Calculated properties

When tetragonal perovskite RbTaO$_3$ (space group P4mm) is calculated with PBE, the bulk elastic modulus is 87 GPa.

We ran PBE on ScInNb2O8 (space group P2) (+3% shear strain between [001] and [010]) (remark: doubtful) and found that its hole effective mass (harmonic mean over directions) is 2.518 mₑ.